[r2SCAN+rVV10] BaBiO2I (P4/mmm): enthalpy of formation = -1.9 eV atom⁻¹
[DFT-r2SCAN] Fe5InO9 (P321): enthalpy of formation = -1.7 eV atom⁻¹